When CdHg3S3Te (P3m1) is calculated with PBEsol, the ΔH$_{f}$ is -0.2 eV/atom.
When WTa$_{3}$S$_{3}$Se$_{5}$ (Pm, #6) is calculated with r²SCAN+rVV10 (remark: doubtful: it includes the strain energy of another functional's geometry), the ΔH$_{f}$ is -1.0 eV/atom.